DFT results

According to DFT-PBE, a nanosheet of 4H-S<sub>2</sub>Sn (3 monolayers) (remark: doubtful) has an ionization potential of 6.90 eV. Experimentally, S2Sn (P-3m1) has an ionisation energy of 6.54 eV.

At the RPBE level, the (110) surface of In (Im-3m) (13.5 Å film) (remark: doubtful) shows a density of states within about 0.2 eV of the Fermi level of 0.530 states/eV per atom.

At the WC level, a sheet of GeCrTe3 (R-3) (1 layer) shows a largest spin moment on one atom of 3.158 μB.

According to DFT-r2SCAN, NbO<sub>8</sub>VZr<sub>2</sub> (I-4) has an energy of formation of -3.24 eV per atom.

According to DFT-PBE, Hf<sub>3</sub>O<sub>6</sub>Sr (R3m) has a volume of 13.5 Å³ per atom.

According to DFT-PBE, a Si<sub>4</sub>TaTi(110) slab (F222) (8.3 Å thick layer) has a calculated band gap of 0.00 eV.

At the PBE+D3(BJ) level, a sheet of In3GaSe4 (P21/m) (1 layer) shows a mean distance to the nearest neighbour of 2.589 Å, a height between the outermost atoms of 5.376 Å, a lattice constant a of 3.956 Å and a lattice constant b of 6.868 Å.

According to DFT-PBE, HfO<sub>3</sub>Zn (R3c) has a shear modulus (Hill average) of 77.23 GPa, a Young's modulus (Hill average) of 200.3 GPa, an elastic constant C11 of 288.3 GPa, an elastic constant C12 of 127.2 GPa, an elastic constant C13 of 105.6 GPa and an elastic constant C33 of 237.8 GPa.